Formula; Symmetry; Case; Functional; Remark; Result
Ca2PoI2; R-3m, No. 166; temperature: 300, bands: hse06, carriers: holes, doping: 19; derived from HSE06+D3 and from r²SCAN's bands fitted to HSE06's (with spin-orbit coupling); -; computed electronic band gap Eg with SOC included 2.29 eV
Ta2TcSbS6; C2/m; -; optB86b-vdW; -; volume per atom 20.1 Å³/atom
Ca3BiBr3; Pm-3m, No. 221; -; DFT-r2SCAN; -; electronic part of the relative permittivity at the r²SCAN level 4.79
CsCu2O(OH); Cm, No. 8; -; r²SCAN+rVV10; -; net spin moment 0.00 μB/atom
211 MAX phase Zr2AlC; -; -; DFT-PBE; -; volume per atom 17.4 Å³/atom
AuTeBr7; Cm; -; r²SCAN+D4; -; "calculated density 4.20 g/cm3; signed distance to the hull of all other phases (positive above) 53 meV atom⁻¹"
magnesium antimonate; P-31m, No. 162; temperature: 300; Boltzmann equation in PET-MAD (on a structure that the potential relaxed and DFT didn't); -; "orientationally averaged κph at T = 300 K from the BTE with MLIP force constants 12.10 W/(m·K); lattice thermal conductivity (LTC) along the highest-LTC direction, MLFF-based BTE, 300 K 14.60 W/(m·K); lattice thermal conductivity along the least conductive direction at 300 K (BTE, machine-learned potential) 7.00 W/(m·K); κL,max/κL,min at 300 K (MLIP, BTE) 2.07; directionally averaged lattice thermal conductivity κL of the isotopically pure crystal at 300 K from the phonon BTE with an ML potential 12.20 W/(m·K); average fractional linewidth Γ/ω at T = 300 K from the phonon BTE with an ML potential 1.3 %"
LiLa2O2(PO4); P2/c, No. 13; -; r²SCAN+rVV10; -; "calculated density 5.14 g/cm3; signed distance to the hull of all other phases (positive above) 42 meV atom⁻¹; atomization energy per atom 6.32 eV atom⁻¹"
α-CdSO4; Pmn21; -; rev-vdW-DF2; -; computed energy gap 3.14 eV
Pd3HgTlPb; P-6m2, No. 187; -; DFT-r2SCAN; -; "electron-phonon resistivity at 300 K along the direction of highest conductivity 8.41 μΩ-cm; resistivity anisotropy ρ_max/ρ_min 4.86; Ziman resistivity ρe-ph at T = 77 K (r²SCAN) 3.91 μΩ-cm; temperature coefficient of the phonon-limited resistivity at 300 K in r2SCAN 0.342 % per K; electron transport lifetime τtr at 300 K (Drude model, r2SCAN) 9.5 fs; ħω_p (r²SCAN) 5.36 eV"
Zr4V3O9(PO4)3(P2O7); P-1, No. 2; -; DFT-r2SCAN; -; "calculated density 3.07 g/cm3; signed distance to the hull of all other phases (positive above) 8 meV atom⁻¹; atomization energy per atom 6.20 eV atom⁻¹"
SrPr4Pt5; Cmcm, No. 63; -; r²SCAN+rVV10; -; "calculated density 11.02 g/cm3; signed distance to the hull of all other phases (positive above) 12 meV atom⁻¹; Fermi-level density of states 0.57 per eV per atom"
TaNbTe4; P2/m, No. 10; -; r²SCAN+rVV10; -; "signed spin polarisation of the current (majority +, minority −) -18 %; root-mean-square Fermi speed ⟨v_F²⟩^(1/2) 4.54 10⁵ m/s; minimum plasma frequency over all directions 2.27 eV; product of bulk resistivity and electron mean free path 18.8 10⁻¹⁶ Ω m²; ρ × λ (best axis) 14.8 10⁻¹⁶ Ω m²; highest ρλ among the transport axes 38.7 10⁻¹⁶ Ω m²"
ZnIBr; P222_1, No. 17; -; r²SCAN+rVV10; -; computed energy gap 3.12 eV
HoTiO3; Pnma, No. 62; compare: elements; DFT-PBEsol; 4f levels left out; "volume V from the PBE functional revised for solids (PBEsol) 11.15 Å³/atom; PBEsol formation energy -3.329 eV atom⁻¹"
Li2In3; P4/mmm; -; DFT-r2SCAN; -; "solar absorptivity of a planar surface 15 %; plasmonic figure of merit −ε′/ε″ at 532 nm 2.33; R at 532 nm 85 %; daylight transmittance at a film thickness of 10 nm 19 %; ΔR between polarizations at 532 nm 1 points; Ep,mid/Ep,max of the three principal plasma energies 1"
RbSbS2; C2/c; -; DFT-HSE06; -; computed energy gap 2.42 eV
Ba2ZrTiO6; Fm-3m, No. 225; -; the Wannier-Mott model (on r²SCAN's masses and permittivity); -; "exciton binding energy in the hydrogenic Wannier model 0.222 eV; exciton Bohr radius (Wannier-Mott model) 6.3 Å"
Tl3OBr; Pnma, No. 62; spin-restricted; r²SCAN+rVV10; -; volume per atom 28.2 Å³/atom
RbAgTa2O6; R3m; -; DFT-r2SCAN; -; E_form -2.52 eV atom⁻¹
LiCaSb; P-62m, No. 189; -; DFT-r2SCAN; -; volume per atom 25.1 Å³/atom
NbNiGa; Cmcm, No. 63; -; DFT-r2SCAN; -; net spin moment 0.29 μB/atom
Na4Ba3SrH12; Pm; -; DFT-r2SCAN; -; "dh 2.8 pC/N; maximum shear piezoelectric coefficient 18.5 pC/N; maximum thickness-shear electromechanical coupling coefficient k² 2.2 %"
CuZn2GaS4; P-42m, No. 111; -; DFT-r2SCAN; -; electronic part of the relative permittivity at the r²SCAN level 6.27